First-principles data

formula & symmetry & case & method & lowest Γ-point phonon frequency excluding acoustic modes (imaginary reported as negative) [cm⁻¹] \\
\hline
Li$_2$TlPO$_4$ & #121 & [100] axis strained uniaxially by -1.5% & r²SCAN & 46.32 \\